Calculated properties

According to LAK + defect scattering theory, the rearranged defect that replaces one Al with Cl in Al1 Au1 (P2₁/m) (angle between the a and c axes of 92°) (remark: not checked against measurements; less reliable, as a host atom has left its site; another form has nearly the same energy) has a Δρ0,avg/c in the dilute limit of 31.2 μΩ cm per at.%.
According to RPBE + defect scattering theory, the C–vacancy complex (Cᵢ–V_Ru) in Ru2 Si1 (Pnma) (Ru vacancy at Wyckoff 4c, nearest Si neighbor at 2.45 Å) (remark: not checked against measurements) has a Δρ0,avg/c in the dilute limit of 45.9 μΩ cm per at.%.
At the r²SCAN + defect scattering theory level, an added Sc atom in Al1 Sc1 (Pm-3m) (having replaced one Al by kick-out, that Al pushed off its site) (remark: not checked against measurements; may not be converged with the cell's size; less reliable, as a host atom has left its site; may depend on the cell's size; it's magnetic in only some functionals) shows a residual resistivity increase per at.% of defects, dilute limit of 35.6 μΩ cm per at.%.
According to RPBE + defect scattering theory, Cl on Al's site near Al on Ti's site in Al₃Ti (titanium trialuminide) (I4/mmm) (tetragonal D0_22-ordered, space group I4/mmm (No. 139)) (remark: not checked against measurements) has a Δρ0,avg/c in the dilute limit of 41.5 μΩ cm per at.%.
According to LAK + defect scattering theory, the O–vacancy complex (Oᵢ–V_Al) in Al₃Ta (tantalum trialuminide) (I4/mmm) (Al vacancy at Wyckoff 2b, D0_22 structure) (remark: not checked against measurements; only the initial slope, as a whole at.% may add far less; spin-orbit coupling would change it; probably only metastable against splitting into two defects) has a Δρ0,avg/c in the dilute limit of 187 μΩ cm per at.%.
At the r²SCAN + defect scattering theory level, B on Al's site near Al on Ru's site in RuAl (Pm-3m) (remark: not checked against measurements) shows a residual resistivity increase per at.% of defects, dilute limit of 10.5 μΩ cm per at.%.
According to PBEsol + defect scattering theory, an added Al atom in NiAl (Pm-3m) (having taken the site of one Ni, which it pushed off) (remark: not checked against measurements; a host atom left its site as it relaxed; may depend on the cell's size) has a residual resistivity increase per at.% of defects, dilute limit of 11.0 μΩ cm per at.%.
At the RPBE + defect scattering theory level, the N–vacancy complex (Nᵢ–V_Si) in HfSi₂ (hafnium disilicide) (Cmcm) (Si vacancy (4c, nearest neighbour Si at 2.39 Å)) (remark: not checked against measurements) shows a Δρ0,avg/c in the dilute limit of 56.1 μΩ cm per at.%.